LAK on r2SCAN geometries predicts that an O atom (bonded to 3 In and 1 Ga at 1.91 to 2.35 Å) in amorphous In-Ga-Zn oxide (In:Ga:Zn = 3:2:1) (defect-free, quenched sample 2) (remark: such values missed their lab check; a learned potential made the glass) has a quadrupole coupling C_Q of ¹⁷O of 1.42 MHz.
HSE06 on r2SCAN geometries predicts that an O atom (bonded to 2 In, 1 Ga and 1 Zn; to 1 In, 1 Ga and 1 Zn without the defect; 2.35 Å from the defect) at interstitial H (charge -1; as H on metal; nearest metals Zn at 1.7 Å, Ga at 1.8 Å, Zn at 2.2 Å, Ga at 2.9 Å and Ga at 3.1 Å) in a-InGaZnO4 at a low density of 5.53 g/cm³ (remark: such values missed their lab check; a learned potential made the glass; usually not the lowest form at this charge) has a quadrupole coupling C_Q of ¹⁷O of 5.45 MHz.
HSE06 on r2SCAN geometries predicts that an O atom (neighbours Ga at 1.92 Å (which has 5 O), In at 2.05 Å (5 O), In at 2.16 Å (6 O); 2.69 Å from the defect) at interstitial H (charge -1; as H on metal; nearest metals Zn at 1.5 Å, Ga at 2.1 Å, In at 2.6 Å, In at 3.2 Å and Ga at 3.5 Å) in amorphous InGaZnO_x (In/Ga/Zn molar ratio 2/1/1) (remark: such values missed their lab check; a learned potential made the glass; usually not the lowest form at this charge) has a quadrupole coupling C_Q of ¹⁷O of 5.20 MHz and a field-gradient asymmetry η of 0.22.
DFT-r2SCAN gives an O atom (bonded to 3 In; 3.03 Å from the defect) at an O vacancy holding one H (charge +1; as H on metal; the missing O was bonded to 3 In; nearest metals In at 1.9 Å, In at 2.0 Å, In at 2.9 Å, In at 3.6 Å and In at 3.7 Å) in In2O3 in the amorphous state (remark: such values missed their lab check; a learned potential made the glass) a quadrupole coupling C_Q of ¹⁷O of 4.80 MHz and a field-gradient asymmetry η of 0.56.
DFT-r2SCAN gives an O atom (bonded to 1 In and 3 Zn; 3.90 Å from the defect) at an O vacancy (charge +2; the missing O was bonded to 3 In and 1 Ga; nearest metals In at 2.0 Å, In at 2.4 Å, In at 2.7 Å, Ga at 2.9 Å and In at 3.2 Å) in amorphous InGaZnO_x (In/Ga/Zn molar ratio 4/2/3) (remark: such values missed their lab check; a learned potential made the glass) a quadrupole coupling C_Q of ¹⁷O of -2.13 MHz and a field-gradient asymmetry η of 0.11.
r2SCAN with semicore states predicts that an O atom (bonded to 2 In, 1 Ga and 1 Zn at 1.87 to 2.27 Å) in amorphous InGaZnO_x (In/Ga/Zn molar ratio 1/3/6) (defect-free quenched configuration #1) (remark: such values missed their lab check; a learned potential made the glass) has a quadrupole coupling C_Q of ¹⁷O of 5.40 MHz.
LAK on r2SCAN geometries gives an O atom (bonded to 3 In and 1 Zn; 3.26 Å from the defect) at interstitial H (charge -1; as a hydroxyl; nearest metals In at 2.6 Å, Ga at 2.7 Å, In at 2.7 Å, In at 3.1 Å and Zn at 3.2 Å) in amorphous InGaZnO_x (In/Ga/Zn molar ratio 10/1/1) (remark: such values missed their lab check; a learned potential made the glass; metals trap two of the electrons, and in HSE06 such forms are almost never as stable as charge +1; includes a lasting rearrangement of the glass) a quadrupole coupling C_Q of ¹⁷O of 1.63 MHz.
HSE06 on r2SCAN geometries gives an O atom (bonded to 2 Ga and 1 Zn at 1.85 to 1.94 Å) in amorphous Ga-Zn oxide (Ga:Zn = 2:1) (defect-free, quenched sample 1) (remark: such values missed their lab check; a learned potential made the glass) a quadrupole coupling C_Q of ¹⁷O of 5.90 MHz.
r2SCAN with semicore states predicts that an O atom (bonded to 2 Ga and 1 Zn at 1.85 to 1.90 Å) in amorphous In-Ga-Zn oxide (In:Ga:Zn = 1:2:1) (defect-free, quenched sample 4) (remark: such values missed their lab check; a learned potential made the glass) has a quadrupole coupling C_Q of ¹⁷O of 5.59 MHz.
HSE06 on r2SCAN geometries gives an O atom (bonded to 1 In and 3 Zn; 3.40 Å from the defect) at interstitial H (charge -1; as a hydroxyl; nearest metals Zn at 2.4 Å, Zn at 2.5 Å, In at 2.7 Å, Zn at 2.8 Å and Zn at 3.3 Å) in amorphous InGaZnO_x (In/Ga/Zn molar ratio 1/1/2) (remark: such values missed their lab check; a learned potential made the glass; metals trap two of the electrons, and in HSE06 such forms are almost never as stable as charge +1; includes a lasting rearrangement of the glass; the sign means little, as η is near 1) a quadrupole coupling C_Q of ¹⁷O of 1.95 MHz.
LAK on r2SCAN geometries gives an O atom (bonded to 1 In, 2 Ga and 1 Zn at 1.86 to 2.19 Å) in amorphous InGaZnO_x (In/Ga/Zn molar ratio 3/1/2) (defect-free quenched configuration #1) (remark: such values missed their lab check; a learned potential made the glass; the sign means little, as η is near 1) a quadrupole coupling C_Q of ¹⁷O of 3.04 MHz.
HSE06 on r2SCAN geometries predicts that an O atom (bonded to 4 In; 2.64 Å from the defect) at interstitial H (charge -1; as H on metal; nearest metals In at 1.9 Å, In at 1.9 Å, In at 2.8 Å, In at 3.0 Å and In at 3.3 Å) in amorphous ternary oxide containing indium and gallium in a mole ratio of 2 to 1 (remark: such values missed their lab check; a learned potential made the glass; usually not the lowest form at this charge; includes a lasting rearrangement of the glass) has a quadrupole coupling C_Q of ¹⁷O of 2.60 MHz.
HSE06 on r2SCAN geometries predicts that an O atom (bonded to 2 In and 2 Zn; 2.71 Å from the defect) at an O vacancy (charge 0; the missing O was bonded to 2 In and 2 Zn; nearest metals Zn at 1.6 Å, In at 2.0 Å, Zn at 2.2 Å, In at 2.6 Å and Zn at 2.7 Å) in amorphous ternary oxide containing indium and zinc in a mole ratio of 1 to 3 (remark: such values missed their lab check; a learned potential made the glass; it may ionize in a larger cell) has a quadrupole coupling C_Q of ¹⁷O of 3.31 MHz.
HSE06 on r2SCAN geometries gives an O atom (bonded to 1 In, 1 Ga and 1 Zn; 3.00 Å from the defect) at interstitial H (charge -1; as H on metal; nearest metals Zn at 1.7 Å, Ga at 1.7 Å, Zn at 2.3 Å, Zn at 2.7 Å and Ga at 3.1 Å) in amorphous InGaZnO_x (In/Ga/Zn molar ratio 4/1/1) (remark: such values missed their lab check; a learned potential made the glass; usually not the lowest form at this charge) a quadrupole coupling C_Q of ¹⁷O of 4.98 MHz.
r2SCAN with semicore states gives an O atom (bonded to 3 Ga at 1.83 to 2.02 Å) in amorphous ternary oxide containing indium and gallium in a mole ratio of 1 to 5 (defect-free quenched configuration #2) (remark: such values missed their lab check; a learned potential made the glass) a quadrupole coupling C_Q of ¹⁷O of 5.30 MHz.
HSE06 on r2SCAN geometries gives an O atom (neighbours Ga at 1.95 Å (which has 4 O), Zn at 1.99 Å (4 O), Zn at 2.14 Å (4 O), Zn at 2.15 Å (3 O); 2.77 Å from the defect) at an O vacancy holding one H (charge -1; as H on metal; the missing O was bonded to 2 Ga and 2 Zn; nearest metals Ga at 1.8 Å, Zn at 2.6 Å, Zn at 2.8 Å, Zn at 3.3 Å and Zn at 3.4 Å) in amorphous ternary oxide containing gallium and zinc in a mole ratio of 1 to 2 (remark: such values missed their lab check; a learned potential made the glass; metals trap two of the electrons, and in HSE06 such forms are almost never as stable as charge +1; includes a lasting rearrangement of the glass) a quadrupole coupling C_Q of ¹⁷O of -3.04 MHz and a field-gradient asymmetry η of 0.77.
HSE06 on r2SCAN geometries predicts that an O atom (bonded to 1 In, 1 Ga and 1 Zn at 1.83 to 2.13 Å) in amorphous InGaZnO_x (In/Ga/Zn molar ratio 2/2/1) (defect-free quenched configuration #8) (remark: such values missed their lab check; a learned potential made the glass) has a quadrupole coupling C_Q of ¹⁷O of 6.23 MHz.
LAK on r2SCAN geometries gives an O atom (bonded to 2 In and 1 Zn; to 2 In and 2 Zn without the defect; 3.52 Å from the defect) at interstitial H (charge +1; as a hydroxyl; nearest metals Zn at 2.3 Å, In at 2.3 Å, Zn at 2.4 Å, Ga at 2.7 Å and Zn at 3.0 Å) in amorphous InGaZnO_x (In/Ga/Zn molar ratio 2/1/3) (remark: such values missed their lab check; a learned potential made the glass) a quadrupole coupling C_Q of ¹⁷O of -2.86 MHz.
LAK on r2SCAN geometries gives an O atom (bonded to 4 Ga; 3.07 Å from the defect) at interstitial H (charge +1; as a hydroxyl; nearest metals Ga at 2.5 Å, Ga at 2.6 Å, Ga at 2.9 Å, Ga at 3.0 Å and Ga at 3.3 Å) in Ga2O3 in the amorphous state (remark: such values missed their lab check; a learned potential made the glass) a quadrupole coupling C_Q of ¹⁷O of 3.49 MHz.
DFT-r2SCAN predicts that an O atom (bonded to 4 Ga; 3.04 Å from the defect) at an O vacancy holding one H (charge +1; as H on metal; the missing O was bonded to 3 Ga; nearest metals Ga at 2.0 Å, Ga at 2.4 Å, Ga at 2.5 Å, Ga at 3.1 Å and Zn at 3.5 Å) in amorphous Ga-Zn oxide (Ga:Zn = 5:1) (remark: such values missed their lab check; a learned potential made the glass) has a quadrupole coupling C_Q of ¹⁷O of 2.26 MHz and a field-gradient asymmetry η of 0.33.
DFT-r2SCAN gives an O atom (bonded to 3 Ga; 3.81 Å from the defect) at interstitial H (charge -1; as a hydroxyl; nearest metals Ga at 2.4 Å, Zn at 2.5 Å, Zn at 2.5 Å, Ga at 2.8 Å and In at 3.0 Å) in amorphous InGaZnO_x (In/Ga/Zn molar ratio 1/4/1) (remark: such values missed their lab check; a learned potential made the glass; it may ionize in a larger cell; metals trap two of the electrons, and in HSE06 such forms are almost never as stable as charge +1) a quadrupole coupling C_Q of ¹⁷O of 5.52 MHz and a field-gradient asymmetry η of 0.07.
LAK on r2SCAN geometries gives an O atom (bonded to 1 In and 2 Ga; 3.02 Å from the defect) at interstitial H (charge -1; as H on metal; nearest metals In at 1.7 Å, In at 2.0 Å, Ga at 3.2 Å, Ga at 3.5 Å and In at 3.5 Å) in amorphous In-Ga oxide (In:Ga = 1:1) (remark: such values missed their lab check; a learned potential made the glass; usually not the lowest form at this charge; includes a lasting rearrangement of the glass) a quadrupole coupling C_Q of ¹⁷O of 5.85 MHz.
HSE06 on r2SCAN geometries gives an O atom (bonded to 1 In and 2 Ga; 2.84 Å from the defect) at an O vacancy (charge 0; the missing O was bonded to 2 In and 1 Ga; nearest metals Ga at 1.6 Å, In at 2.0 Å, In at 2.2 Å, Ga at 3.0 Å and In at 3.5 Å) in amorphous In-Ga oxide (In:Ga = 3:1) (remark: such values missed their lab check; a learned potential made the glass) a quadrupole coupling C_Q of ¹⁷O of 6.60 MHz.